First-principles data

Calculations on AuIn3 [C2/m] (-1.5% biaxial strain in the (001) plane) with PET-MAD-S 1.6 (machine-learned potential) (remark: doubtful: it relaxed to a cell whose proportions differ from the given one's by over 8%) yield a strain energy per atom of 0.861 meV atom⁻¹ and an average in-plane normal stress (+ tensile, − compressive) of -0.406 GPa.

Calculations on TiSn$_{3}$S$_{7}$Se [P3m1] (-4.5% strain applied along the [11$\bar{2}$0] axis) with rev-vdW-DF2 yield a strain energy per atom of 17.75 meV atom⁻¹ and a σ (uniaxial, tension positive) of -5.641 GPa.

Calculations on In$_{2}$AlAs$_{2}$Sb [Imm2] (-2% strain applied along the [001] axis) with PBEsol yield a strain energy per atom of 1.614 meV atom⁻¹ and a σ (uniaxial, tension positive) of -0.900 GPa.

Calculations on PdCu$_{5}$ [C2/m] (ε$_{biax}$ = +1.6% in the (010) plane, all other strains zero) with MEAM (force field) yield a strain energy per atom of 6.158 meV atom⁻¹ and an average in-plane normal stress (+ tensile, − compressive) of 4.889 GPa.

With PBE+D3(BJ), we obtain for WS2 [P63/mmc] (+4.5% uniaxial strain along [1-100], other dimensions held) a strain energy per atom of 24.91 meV atom⁻¹ and a σ (uniaxial, tension positive) of 9.851 GPa.

Calculations on Ti$_{3}$VO$_{8}$ [Immm] (-0.5% strain applied along the [010] axis) with CHGNet 0.3.0 (machine-learned potential) yield a strain energy per atom of 0.179 meV atom⁻¹ and a σ (uniaxial, tension positive) of -0.726 GPa.

With EAM (force field), we obtain for B2 MgAg [Pm$\bar{3}$m] (biaxial ε$_{∥}$ = +0.75%, (111) plane) a strain energy per atom of 1.086 meV atom⁻¹ and an average in-plane normal stress (+ tensile, − compressive) of 1.163 GPa.

With PBEsol, we obtain for ordered Mg$_{0.5}$Zn$_{0.5}$O [Pmc2$_{1}$] (uniaxially strained by +3% along [100], zero transverse strain) a strain energy per atom of 6.449 meV atom⁻¹ and a σ (uniaxial, tension positive) of 5.735 GPa.